Calculated properties

formula & symmetry & case & theory & remark & result \\
\hline
otherwise H-covered InN(0001) & - & reaction H2O(g) + C2H5* → OH* + C2H6(g) (exchange with a surface group; the molecule's H atom bonds to the surface group's C atom, and the rest of the molecule stays on the surface) at a surface In atom, H on three top atoms in four, a neighbouring In bears H, 1.30 nm² cell & HSE06-D3(BJ)//r2SCAN+rVV10 & not checked against measurements & surface reaction barrier from the adsorbed reactant, E_act 0.95 eV; transition-state energy relative to the separated reactants -0.16 eV; reverse activation barrier measured from the adsorbed final state 0.87 eV \\
HfZrO4 & Pc & hydrogen at an interstitial site neighboring fluorine on the oxygen site (H_i–F_O), at an O site coordinated by 1 Hf and 2 Zr (mean distance 2.11 Å), magnetic moment 1 μB in charge state +1 and 0 μB in charge state 0, metastable configuration in charge state +1 & DFT-r2SCAN & one charge is never the lowest (negative U); this method missed its lab check & ε(1+/0) − Ev 1.20 eV; Ec − ε(1+/0) 3.26 eV \\
Al(CH3)2 on aluminum-terminated RuAl(100) with a pre-existing acetylacetonate (acac) coverage of 2.5 per nm² & - & 1.61 nm² cell, acac: acetylacetonate & rev-vdW-DF2 & - & nearest-neighbour Al_ads–Ru_surf distance 2.58 Å; minimum Al-Al bond length between adsorbate and surface 2.58 Å; nearest-neighbour C_ads–Al_surf distance 2.28 Å; longest Al–C bond in the adsorbed species 2.12 Å; longest C–H bond in the adsorbed species 1.11 Å \\
reaction Rh(C2H4)2(Cp)* → Rh(C2H4)(Cp)* + C2H4* on Rh(211) precovered with 1.7 (Cp) per nm² & - & 1.78 nm² surface supercell & optB88-vdW//rev-vdW-DF2 & the same calculation in rev-vdW-DF2 missed its lab check on clean surfaces' barriers; the layer rearranges into a higher form than its reference, and a lower one may exist; the search may have missed a lower arrangement of the layer & transition-state energy relative to the gas-phase reactant -2.53 eV \\
BiSbTe3 & P2/m & rhodium on the antimony site (Rh_Sb), alloy with ordered site occupancies & r2SCAN+rVV10 & - & dNN(Rh–Te) at q = 0 2.71 Å; Rh off-site displacement, q = 0 0.27 Å \\
zircon-type HfSiO4 & - & yttrium on the hafnium site neighboring titanium on the hafnium site (Y_Hf–Ti_Hf), charge 0, spin 1/2, about C1 symmetry, nucleus: O with 1 Si at 1.67 Å, 1 Ti at 2.04 Å and 1 Hf at 2.69 Å, 2.21 Å from the atom with the most spin & DFT-HSE06 & - & isotropic part of the ¹⁷O hyperfine tensor -65.8 MHz; anisotropic part b of the ¹⁷O hyperfine interaction (A∥ = a_iso + 2b) -69.2 MHz; quadrupolar coupling constant χ of oxygen-17 7.34 MHz; asymmetry parameter of the electric-field-gradient (EFG) tensor 0.74; Voronoi atomic spin population ρ 0.426 electrons; s-orbital spin population in the atom's PAW sphere 0.011 electrons \\
dissociation of adsorbed H2O2 into 2 adsorbed OH on Mo(110) at a Cp precoverage of 2.3 nm⁻² & - & 1.75 nm² surface supercell & harmonic transition-state theory on optB88-vdW//rev-vdW-DF2 & the same calculation in rev-vdW-DF2 missed its lab check on clean surfaces' barriers; no saddle, as the path falls straight to the products; may be too fast, as any rise to the separated fragments isn't counted; a reactant or product has no intact minimum & 300 °C reverse rate constant per site at unit coverages, log10(k/s⁻¹) -31.2 \\
H-terminated Ge(110) (one H per surface Ge atom) & - & etch step (*Ge)(*GeH)2Ge(OH) + H2O(g) + NH3(g) → (*Ge)(*GeH)Ge(OH)2 + *GeH2 + NH3(g) (H2O breaking the Ge-Ge chain bond, with NH3 as the proton's relay), 1.36 nm² supercell & transition-state theory on HSE06-D3(BJ)//r2SCAN+rVV10 & r2SCAN+rVV10 missed its lab check on barriers & log10 of the rate constant in s⁻¹ for reaction from the adsorbed state at 25 °C -22.2; log10 of the rate constant in s⁻¹ for reaction from the adsorbed state at 250 °C -7.7; log10 of the rate constant in s⁻¹ for reaction from the adsorbed state at 600 °C 0.0 \\
Zn4SeS3 & P-43m & iodine on the sulfur site (I_S), ordered structure, atoms exchanged with the bulk elements & DFT-HSE06 & not checked against measurements & E_form (EF at midgap) 1.25 eV; equilibrium charge state for a mid-gap Fermi level 1 e; E_form at the VBM (q = +1) -0.26 eV \\
gas-phase dissociation Cu(nacnac)(N2)⁺ → Cu(nacnac) + N2⁺ & - & nacnac: N,N'-dimethyl-2,4-pentanediiminato & ωB97M-V//ωB97X-D3(BJ) & not checked against measurements & ΔE of dissociation at 0 K 9.93 eV \\
amorphous In2O3 & - & O atom (of a hydroxyl; neighbours In at 2.17 Å (which has 6 O), In at 2.21 Å (5 O), In at 2.38 Å (6 O); H at 0.971 Å; 0.97 Å from the defect) at interstitial H (charge +1; as a hydroxyl; nearest metals In at 2.7 Å, In at 2.7 Å, In at 2.7 Å, In at 3.2 Å and In at 3.8 Å) & r2SCAN ΔSCF & a learned potential made the glass; the structure isn't a minimum in HSE06; without the cell's charged background, about 0.2 eV higher per unit of positive charge & O 1s XPS binding energy shift vs. the mean over O atoms in the defect-free film 2.06 eV \\
amorphous indium gallium zinc oxide with an atomic ratio of In:Ga:Zn = 1:1:2 & - & O atom (bonded to 1 In and 2 Zn; 3.46 Å from the defect) at an O vacancy holding two H (charge +2; as one H on metal and a hydroxyl; the missing O was bonded to 1 In, 1 Ga and 2 Zn; nearest metals Zn at 2.0 Å, Zn at 2.0 Å, In at 2.2 Å, Ga at 2.4 Å and Zn at 3.4 Å) & DFT-r2SCAN & not checked against measurements; a learned potential made the glass; without the cell's charged background, about 0.2 eV higher per unit of positive charge; with the core hole its sign may differ & initial-state O 1s binding energy relative to the average for oxygen in the defect-free film -0.57 eV; initial-state chemical shift of the O 1s XPS binding energy from the same atom's defect-free value 0.11 eV \\
the gas-phase dissociative ionization e⁻ + Ta(NH2)5 → Ta(NH2)4⁺ + NH2 + 2 e⁻ & - & - & CCSD(T)//ωB97X-D3(BJ) & not checked against measurements & Eth (thermochemical, 0 K) 8.66 eV \\
wurtzite AlN & - & vacancy on the aluminum sublattice neighboring hafnium on the aluminum site (V_Al–Hf_Al), charge 0, spin 1, about Cs symmetry, nucleus: Al with 4 N at 1.87 to 1.89 Å, 1.87 Å from the atom with the most spin, mean of 2 alike, the higher in isotropic coupling's size of 2 such & DD-PBE0 on HSE06 geometries & - & ²⁷Al nuclear quadrupole coupling constant (NQCC) 2.97 MHz; Voronoi atomic spin population ρ 0.000 electrons \\
C-type La2O3 & - & magnesium on the lanthanum site (Mg_La), substitutional site 8a, coordination number 6 with O ligands, mean bond length at the site 2.45 Å & DFT-r2SCAN & - & unpaired electron count at charge +2 1; unpaired electron count at charge +1 0.0; unpaired electron count at charge -1 0.0; Mg local moment for q = +2 (PAW sphere) 0.00 Bohr magnetons \\
InAlP2 & P-4m2 & scandium on the aluminum site (Sc_Al), each chemical potential set to the energy per atom of the pure element & rev-vdW-DF2 with HSE06 band edges & not checked against measurements & E_form (EF at midgap) -0.35 eV; equilibrium charge state for a mid-gap Fermi level 0.00 e \\
gaseous [AlMe2Cl]2 & - & name: chlorodimethylaluminium dimer & binary-encounter-Bethe (BEB) theory on G0W0 levels//ωB97X-D3(BJ) & not checked against measurements & total EI cross section (12 eV) 0.587 Å²; total EI cross section (15 eV) 3.33 Å²; total EI cross section (20 eV) 9.84 Å²; total EI cross section (30 eV) 18.4 Å²; total EI cross section (50 eV) 24.7 Å²; total EI cross section (70 eV) 25.5 Å² \\
amorphous indium gallium zinc oxide with an atomic ratio of In:Ga:Zn = 1:4:1 & - & O atom (bonded to 1 In and 2 Ga; 3.28 Å from the defect) at an O vacancy (charge 0; the missing O was bonded to 2 Ga and 1 Zn; nearest metals Ga at 1.6 Å, Zn at 1.7 Å, Ga at 2.2 Å, Ga at 2.6 Å and In at 3.3 Å) & DFT-r2SCAN & not checked against measurements; a learned potential made the glass; with the core hole its sign may differ & initial-state O 1s binding energy relative to the average for oxygen in the defect-free film -0.14 eV; initial-state chemical shift of the O 1s XPS binding energy from the same atom's defect-free value -0.08 eV \\
amorphous oxide of Ga and Zn in the atomic ratio 5:1 & - & Ga atom (neighbours O at 1.83, 1.83 and 1.88 Å; H at 1.62 and 2.17 Å; nearest metal Ga at 3.05 Å; 1.62 Å from the defect) at an O vacancy holding two H (charge 0; as two H on metals; the missing O was bonded to 3 Ga; nearest metals Ga at 1.7 Å, Ga at 1.9 Å, Ga at 2.3 Å, Ga at 3.3 Å and Ga at 3.4 Å) & DFT-r2SCAN & such values missed their lab check; a learned potential made the glass & C_Q (e²qQ/h) of ⁷¹Ga 18.8 MHz; EFG tensor asymmetry 0.48 \\
Si2H6* → 2 SiH3* at the Si-terminated tetragonal MoSi2(112) surface covered beforehand by 16.9 F per square nanometre & - & 1.24 nm² surface supercell & RPBE//rev-vdW-DF2 & not checked against measurements; the surface itself rearranges; the layer rearranges into a higher form than its reference, and a lower one may exist; the layer has a lower arrangement that the search missed; may include a further rebuilding of the surface & ΔrE for separately adsorbed species 1.97 eV \\
amorphous Al2O3 & - & one triplet O2 molecule & transition-state theory on PBE0-D3(BJ) on r2SCAN+rVV10 geometries & not checked against measurements; a learned potential made the glass; the search can miss sites where the gas takes an electron or reacts; for the intact gas, which may also react with the glass; uncertain by an order of magnitude or more; a real film may be far more permeable; in some cells the gas reacts beyond the saddle, or the gas is partly an ion, which semilocal DFT favours, or some of the gas's spin passes to the glass, or a lower path may be missing, or what the saddle joins is unconfirmed, or the barrier is only a lower bound for its path, or the top is approximate, as no saddle converged, or the gas only turns or shifts at the saddle & log10 permeability in mol/(m s Pa) at 25 °C (dilute-gas limit, median of 5 cells) -100.1; log10 permeability in mol/(m s Pa) at 200 °C (dilute-gas limit, median of 5 cells) -69.0; log10 permeability in mol/(m s Pa) at 400 °C (dilute-gas limit, median of 5 cells) -53.2 \\
cubic Y2O3 & Ia-3 & Hf on Y's site, charge -1, on the Y site with 6 O at 2.25 to 2.33 Å & DFT-r2SCAN & such values missed their lab check, which had only other elements & ΔEB(Y 3d) w.r.t. perfect bulk (initial-state approx., 1 atom, 3.4 Å from defect center) -0.17 eV; initial-state Y 3d core-level shift (ΔBE) from the pristine host for one atom in the shell 3.5 Å from the defect center, 4th of the shell's 4 site classes in descending order of value -0.46 eV; Y 3d EB(defective) − EB(pristine), initial state only, single atom, 3rd highest value of 4 kinds of site at 3.5 Å from the defect centre -0.39 eV; Y 3d BE(defective) − BE(pristine), initial state only, single atom, 2nd highest value of 4 kinds of site at 3.5 Å from the defect centre -0.28 eV; initial-state ΔEB(Y 3d) w.r.t. perfect crystal (mean of 2 atoms at r = 3.5 Å from defect center, highest-valued of 4 site types at this r) -0.15 eV; ΔEB(Y 3d) w.r.t. perfect bulk (initial-state approx., 1 atom, 3.6 Å from defect center) -0.35 eV \\
monoclinic ZrO2 & - & nitrogen on the oxygen site neighboring nitrogen on the oxygen site (N_O–N_O), charge +1, spin 1/2, on the O site with 3 Zr at a mean 2.09 Å and the O site with 3 Zr at a mean 2.09 Å, about C1 symmetry, nucleus: Zr with 6 O at 2.04 to 2.30 Å and 1 N at 2.22 Å, 3.07 Å from the atom with the most spin & PBEsol on HSE06 geometries & the isotropic part lacks core polarization & Zr-91 spin-dipolar hyperfine constant A_dip (A∥ = A_iso + 2A_dip) -7.92 MHz \\
AlH3(N(CH3)3) adsorbed on Al-terminated γ-TiAl(110) precovered with 3.7 CH3CH(CH3)O per nm² & - & 1.37 nm² surface supercell & rev-vdW-DF2 & this method missed its lab check on clean surfaces; the layer rearranges into a higher form than its reference, and a lower one may exist; it may split as it lands; the search may have missed a lower arrangement of the layer & adsorption energy (negative values indicate binding) -0.64 eV; shift in adsorption energy vs. the clean surface (positive if weaker) 1.26 eV \\
structurally distorted (100)-oriented cubic TaN with a bare surface & - & Ti atom (bonded to 4 O, and to N of the surface) of intact adsorbed Ti(OiPr)4, surface coverage 0.65 nm⁻² & r2SCAN ΔSCF on r2SCAN+rVV10 geometries & its lab check passed, but had no case like this; the thin slab distorts; the surface is metastable, as it has a lower form; the slab is probably too thin, so it may be 0.4 eV off; its calibration, in a metal, may not carry over; less sure for a transition metal in a compound & Ti 2p3/2 BE (vs. EF, one-point calibration to experiment) 454.84 eV \\
the aqueous equilibrium [Cr(NO3)(H2O)5]²⁺ ⇌ [Cr(NO3)(OH)(H2O)4]⁺ + H⁺ & - & ligand, in any protonation state: nitrate & PBE0-D3(BJ)/SMD//B3LYP-D4 with 12 explicit outer waters & the same calculation in ωB97M-V/SMD missed its lab check; the method's mean absolute error on like measurements is 2.2 log units & −log Ka at 25 °C -0.3 \\
NiSi(010) slab with one Ir atom substituted at the Ni site 0.1 Å below its Ni/Si-terminated surface & - & lattice parameters b < a < c & RPBE on rescaled rev-vdW-DF2 geometries & the same calculation in rev-vdW-DF2 missed its lab check on pure metals & E_sub (Ir from Ir(s), Ni to FM Ni(s)) -0.14 eV; E_seg (vs. equivalent site 5.0 Å deep, negative when this site is preferred) 0.27 eV \\
HfO2 & Pca21 & tantalum on the hafnium site neighboring magnesium on the hafnium site (Ta_Hf–Mg_Hf), charge 0, spin 1/2, about C1 symmetry, nucleus: Ta with 7 O at 1.86 to 2.22 Å, part of the defect, 3.49 Å from the atom with the most spin & DFT-HSE06 & transition-metal guests' couplings missed their lab check; this charge is never the stable one; the PAW potential made test molecules' isotropic parts too large; the electron may be partly the host's own; the isotropic part lacks core polarization; in a test radical the isotropic part was over 25% off the all-electron value & smallest-magnitude principal value of the ¹⁸¹Ta hyperfine coupling tensor -0.52 MHz; intermediate-magnitude principal value of the ¹⁸¹Ta hyperfine coupling tensor -0.77 MHz; tantalum-181 principal hyperfine parameter of greatest magnitude -0.89 MHz \\
polar orthorhombic (Pca21) Hf0.5Zr0.5O2 with Ba on 3.12% of the cation sites and compensating vacancies on 1.56% of the O sites & - & (001) film at 0% biaxial strain, one quasi-random Zr16Hf15BaO63 cell, uniform polarization reversal with the polar and spacer layers swapping roles & DFT-r2SCAN & not checked against measurements & energy of the switched state referenced to the as-built state, dopants staying on the same sites 25.5 meV per formula unit; switched charge density along c divided by two (Ps) 47.0 μC/cm2 \\
substrate-free ZrO2 film 6 cation layers thick, cut parallel to the (101) plane of the tetragonal P42/nmc crystal & - & indexed with a = 3.6 Å, b = 3.6 Å, c = 5.2 Å, no adsorbates, Mg-doped in the second cation layer, 1 Mg on Zr sites and 1 O vacancy per 45 Å² cell & r2SCAN on r2SCAN+rVV10 geometries & not checked against measurements & Mg substitution energy, rocksalt MgO consumed and monoclinic ZrO2 produced 0.208 eV per Mg; change in E_vac(dopant side) − E_vac(far side) due to doping -0.96 eV \\
NiSi2 & Fm-3m & N migration by the interstitial mechanism & DFT-r2SCAN & not checked against measurements & migration barrier for 3D diffusion without ZPE correction 0.39 eV; ZPE-corrected migration barrier for 3D diffusion 0.35 eV \\
freestanding (001)-oriented brookite (Pbca) TiO2 film 6 cation layers thick & - & 9.2 × 5.4 × 5.1 Å cell setting, each surface with 1 × (2 N in place of 3 O) per 50 Å² cell & LDA on r2SCAN+rVV10 geometries & not checked against measurements & surface energy (mean of both faces, relative to the crystal and free NH3 and H2O at 0 K) 2.68 J/m^2; substitution energy relative to the bare film per 3 O replaced with 2 N, with NH3 as reactant and H2O as product (negative if favourable) 4.198 eV; magnitude of the vacuum potential step across the slab 0.00 eV \\